{"compound": "the hcp Ti(0001) / Si-terminated fluorite CoSi2(111) junction", "system": "listed from the bottom up, matched at 12:7 surface cells, strained by up to 1.1%, each crystal's close-packed rows turned from the last one's by 11°", "method": "PBEsol + Landauer transport", "remark": "the same calculation in r2SCAN missed its lab check on sharp joins of pure metals; an idealized interface; may not be converged; its magnetic state is unsure", "RA of the spin-up channel alone [fΩ m²]": 5.24, "RA of the spin-down channel alone [fΩ m²]": 5.22}
{"compound": "deprotonation of [Cr(H₂PO₄)(H₂O)₅]²⁺ in water to give [Cr(HPO₄)(H₂O)₅]⁺ and H⁺", "system": "ligand, in any protonation state: phosphate", "method": "PBE0-D3(BJ)/SMD//B3LYP-D4 with no outer waters and a literature proton hydration energy", "remark": "the same calculation in ωB97M-V/SMD missed its lab check; the method's mean absolute error on like measurements is 4.1 log units", "acid dissociation constant (pKa) at 25 °C": -1.5}
{"compound": "gaseous SiHMeCl", "system": "name: chlorohydrido(methyl)silicon", "method": "ωB97M-V//ωB97X-D3(BJ)", "remark": "not checked against measurements", "ionisation energy (vertical) [eV]": 8.16, "adiabatic IE [eV]": 7.10, "vertical first electron affinity [eV]": 0.93, "VDE of the anion [eV]": 2.34}
{"compound": "m-phase HfO₂(001) film between TiN(111) contacts", "system": "Ti atom (bonded to 3 O at 2.02 to 2.33 Å and 3 N at 2.07 to 2.10 Å; in the electrode's outer plane) in a stack", "method": "LAK ΔSCF on r2SCAN geometries", "remark": "atoms' shifts narrowly missed their lab check; one small model of the interface", "EB(Ti 2p3/2) relative to EF, calibrated to one measured peak [eV]": 454.90, "ΔBE (Ti 2p, vs. electrode-interior mean) [eV]": -0.18}
{"compound": "(111)-oriented CoSi₂ with a bare surface ending in the atomic planes Si, Co, Si", "system": "surface Si atom (bonded to 3 Co and 3 Si, and to Cl of the adsorbate; level with the adsorbate-free surface's top heavy atom; one of 2 alike) beside intact adsorbed AlCl3, surface coverage 0.91 nm⁻²", "method": "r2SCAN on r2SCAN+rVV10 geometries", "Bader charge on Si in the ground state [e]": 0.77, "Bader charge on core-ionised Si, counting the hole's positive charge [e]": -0.16}
{"compound": "the gas-phase dissociative ionization e⁻ + SiMe2Cl → SiMe2 + Cl⁺ + 2 e⁻", "method": "r2SCAN-D4//ωB97X-D3(BJ)", "remark": "not checked against measurements", "0 K thermochemical threshold energy [eV]": 17.14}
{"compound": "bare NiSi(010), in the setting Pnma, whose b is the shortest axis", "system": "surface Ni atom (bonded to 4 Si, and to Cl of the adsorbate; 0.1 Å above the adsorbate-free surface's top heavy atom; one of 2 alike) beside intact adsorbed SiHCl3, coverage 0.89 per nm²", "method": "r2SCAN+rVV10", "remark": "the thin slab distorts; the surface is metastable, as it has a lower form; at best metastable, as a reacted form is lower", "minimum Ni–Si bond length [angstrom]": 2.24, "longest Ni-Si bond distance [angstrom]": 2.38, "surface–adsorbate Ni–Cl bond length [angstrom]": 2.33}
{"compound": "HfCp(NMe2)3 adsorbed on bare RuO2(110)", "system": "coverage 0.85 per nm², reacted: its Hf on 3 O and 1 Ru, 2 of its N on 1 Ru, rearranged, and in the adsorbate 5 Hf-C bonds opened and 1 C-N bond formed", "method": "rev-vdW-DF2", "remark": "the same calculation in r2SCAN+rVV10 missed its lab check; other products may be lower", "reactive adsorption energy relative to the gas-phase molecule (negative = exothermic) [eV]": -4.52}
{"compound": "the reaction Mo((CH3)3CN)* + O* → Mo(CH3C(CH2)(CH3)N)* + OH* on Mo(111)", "method": "harmonic transition-state theory on RPBE//rev-vdW-DF2", "log10 k_fwd (s⁻¹ per site, unit coverages) at 200 °C": 2.7, "log10 k_fwd (s⁻¹ per site, unit coverages) at 300 °C": 4.4, "log10 k_fwd (s⁻¹ per site, unit coverages) at 400 °C": 5.7, "log10 of the site-normalized backward rate constant in s⁻¹ at unit coverages, 300 °C": 8.1}
{"compound": "defect of charge +2 consisting of holes self-trapped as a peroxide in an amorphous oxide of indium, gallium and zinc in the atomic ratio 10:1:1", "system": "in a few-Å radius around an O site at the VB edge, original nearest neighbors Zn 1.91 Å, In 2.09 Å, In 2.11 Å", "method": "HSE06 (relaxed in HSE06)", "remark": "a learned potential made the glass; not checked against measurements, and a related check on crystals missed; one site in one model", "(0/+2) CTL below the CBM [eV]": 1.14, "(0/+2) CTL above the VBM [eV]": 0.98}
{"compound": "amorphous MoO₃ with 4.1 × 10¹⁴ OH/cm² (model of Mo native oxide)", "system": "tricarbonyl(trimethylenemethane)ruthenium adsorbed, 1.46 nm² surface unit cell", "method": "transition-state theory on rev-vdW-DF2//r2SCAN+rVV10", "remark": "not checked against measurements; one patch of a glass that a learned potential made", "Arrhenius activation energy of molecular desorption at 250 °C [eV]": 0.54, "log10 k_des (k_des in s⁻¹) for desorption of the intact molecule at 150 °C": 10.8, "log10 k_des (k_des in s⁻¹) for desorption of the intact molecule at 250 °C": 12.0, "log10 k_des (k_des in s⁻¹) for desorption of the intact molecule at 350 °C": 12.9}
{"compound": "amorphous In-Ga oxide (In:Ga = 1:1)", "system": "O atom (bonded to 1 In and 2 Ga; to 2 In and 2 Ga without the defect; 2.56 Å from the defect) at interstitial H (charge -1; as H on metal; nearest metals Ga at 1.7 Å, In at 2.0 Å, In at 2.7 Å, Ga at 3.0 Å and In at 3.6 Å)", "method": "r2SCAN meta-GGA", "remark": "not checked against measurements; a learned potential made the glass; usually not the lowest form at this charge; without the cell's charged background, about 0.2 eV higher per unit of positive charge; with the core hole its sign may differ", "O 1s binding energy shift in the initial-state approximation, relative to the O mean in the pristine film [eV]": -0.31, "initial-state O 1s core-level shift (CLS) from the same atom's binding energy in the pristine structure [eV]": -0.23}